Computed values

Q: What does PBE give for a neutral missing Ti atom (v_Ti) in rhombohedral TiSiC2 (space group R3m, #160) (supercell size: 28 atoms)?
A: The mean outward shift of the defect site's first shell of neighbours is 0.071 Å and the largest shift of a host atom is 0.209 Å.

Q: What does MACE-MPA-0 (machine-learned potential) give for trigonal Co-Pd-Ni compound CoPdNi(11-20) surface (space group P3m1, #156) (slab thickness = 5.3 Å)?
A: The surface energy is 1.79 J/m².

Q: What does r2SCAN give for ZnCd3O4 (space group P-43m) (remark: doubtful: it includes the strain energy of another functional's geometry)?
A: The energy of mixing from CdO and ZnO in the F-43m structure is 13.27 meV/atom.

Q: What does SevenNet-l3i5 (machine-learned potential) give for tetragonal CuLaBaBO5 (space group P4bm, #100)?
A: The formation energy is -2.48 eV per atom.

Task: estimate the r2SCAN result for orthorhombic IrSbTe(100) surface (space group Pca2_1, #29) (slab thickness = 16.0 Å).
Answer: ionization energy 4.96 eV

Q: What does HSE06 give for the (100) surface of tetragonal NbP (niobium phosphide) (space group I4_1md, #109) (slab thickness = 8.4 Å)?
A: The work function is 4.81 eV.

Task: estimate the PW91 result for the (0001) surface of α-quartz BeF2 (space group P3121) (8.7 Å film).
Answer: calculated smallest direct gap 7.283 eV

Task: estimate the PBEsol result for monoclinic Mg2Cs2BrCl2I3 (space group Pm, #6).
Answer: electron effective mass 0.30 electron masses

Task: estimate the RPBE result for a neutral O vacancy in a sheet of H2MnO2 (35-atom cell, from the pure elements) (remark: not the ground state).
Answer: formation energy 3.30 eV

Q: What does PBE0 give for BeSO4 (space group I-4)?
A: The calculated widest gap near the Fermi level is 9.575 eV and the calculated gap between filled and empty levels is 9.575 eV.

Q: What does r2SCAN give for monoclinic VNbTiHfO8 (space group Pm, #6)?
A: The magnetic moment is 0.17 μB per atom.

Task: estimate the LDA result for a neutral missing Si atom (v_Si) (next to 1 C) in trigonal CSi3 (space group P3m1, #156) (supercell size: 36 atoms).
Answer: density of states within about 0.4 eV of the Fermi level 0.130 states/eV per atom

Q: What does SevenNet-0 (machine-learned potential) give for tetragonal Fe2SeO6 (space group P4_2/mnm, #136) (remark: not the ground state)?
A: The volume is 10.3 Å³ per atom.

Task: estimate the rev-vdW-DF2 result for a neutral missing H atom (v_H) (site 2 of 2) in monoclinic H4CdZnO4 (space group P2/m, #10) (supercell size: 30 atoms).
Answer: calculated widest gap near the Fermi level 1.878 eV and calculated gap between filled and empty levels 0.000 eV

Task: estimate the PBEsol result for the (11-20) surface of S (space group Pm-3m) (5.3 Å film).
Answer: work function 5.24 eV
When S (Fddd) is measured, the work function is 5.4 eV.

Q: What does r2SCAN give for As substituting for S in galena (PbS) (space group Fm-3m) (1 in 16)?
A: The substitution energy is 1.82 eV.

Q: What does r2SCAN give for monoclinic ordered Hf0.125Zr0.875N (space group C2/m, #12)?
A: The formation energy is -1.94 eV per atom.

Q: What does MACE-MPA-0 (machine-learned potential) give for the (100) surface of tetragonal LaCo2B2 (lanthanum cobalt boride) (space group I4/mmm, #139) (slab thickness = 7.1 Å)?
A: The surface energy is 1.89 J/m².

Q: What does HSE06@PBE give for an atomically thin sheet of triclinic SnGeBi4Te8 (space group P-1, #2) (2L)?
A: The calculated smallest direct gap is 0.898 eV.

Q: What does PBE give for the (010) surface of orthorhombic ZrTa4C5 (zirconium tantalum carbide) (space group Immm, #71) (slab thickness = 6.8 Å)?
A: The calculated band gap is 0.00 eV.

Task: estimate the PBE result for rhombohedral ordered PbS0.5Te0.5 (space group R-3m, #166).
Answer: calculated widest gap near the Fermi level 0.638 eV and calculated gap between filled and empty levels 0.638 eV

Q: What does r2SCAN give for trigonal W2CO(11-20) surface (space group P3m1, #156) (slab thickness = 8.8 Å)?
A: The calculated band gap is 0.00 eV.

Q: What does LDA give for orthorhombic NaAgGa2Br8 (sodium silver gallium bromide) (space group Amm2, #38) (remark: doubtful: the cell isn't fully relaxed)?
A: The electron effective mass is 0.41 electron masses.

Q: What does r2SCAN+rVV10 give for a Pb dopant on a Bi site (Pb_Bi) (6-fold site) in rhombohedral LaBi2FeO6 (lanthanum bismuth iron oxide) (space group R3, #146) (substitution level 1/8)?
A: The net spin moment of the cell is 19 μB and the largest spin moment on one atom is 4.089 μB.

Q: What does PBEsol give for the (100) surface of orthorhombic CrSnO4 (chromium tin oxide) (space group Cmmm, #65) (slab thickness = 6.5 Å)?
A: The work function is 6.94 eV.

Task: estimate the PBE result for ilmenite-type LiNbO3 (space group R-3).
Answer: static dielectric constant 25.0
As measured, LiNbO3 (R3c) has a static permittivity of 28 (single crystal, along polar axis).

Q: What does LDA give for Li15Si4 (space group I-43d) (remark: doubtful)?
A: The density of states within about 0.4 eV of the Fermi level is 0.245 states/eV per atom.

Q: What does LDA give for a neutral missing O atom (v_O) (site 3 of 4) in orthorhombic Bi2Al4O9 (bismuth aluminum oxide) (space group Pbam, #55) (30-atom supercell, referenced to the pure elements) (remark: doubtful: it includes the strain energy of another functional's geometry)?
A: The formation energy is 5.27 eV.

Q: What does rev-vdW-DF2 give for monoclinic ZrHfN2Cl2 (space group C2/m, #12)?
A: The electron effective mass is 0.90 electron masses.

Task: estimate the PBE+D3(BJ) result for orthorhombic ordered W0.5Mo0.5Te2 (space group Pmn2_1, #31).
Answer: formation energy -0.16 eV per atom

Task: estimate the PBE result for a neutral H interstitial (H_i) in body-centered tetragonal ZnO (supercell size: 32 atoms).
Answer: calculated widest gap near the Fermi level 0.645 eV and calculated gap between filled and empty levels 0.000 eV
Measurements on undoped ZnO (P63mc) find a band gap of 3.2 eV (bulk).

Task: estimate the LDA result for the (11-20) surface of kotulskite (PdTe) (slab thickness = 6.3 Å) (remark: doubtful: it includes the strain energy of another functional's geometry).
Answer: surface energy 0.79 J/m²